Calculated properties

Compound & Symmetry & System & Functional & Result \\
\hline
Pt₃W & Pm3̄m, cubic & keeping the WNi₃ lattice & HSE06 & calculated Eg 0.00 eV \\
Rh2ZnIn & P4/mmm & +1% biaxial strain in the (110) plane & r2SCAN & average volume per atom 15.0 Å^3/atom \\